First-principles data

Compound & Symmetry & Method & Remark & ΔHf [eV atom⁻¹] \\
\hline
In3Al3P5As & P3m1, no. 156 & HSE06 & doubtful: it includes the strain energy of another functional's geometry & -0.5 \\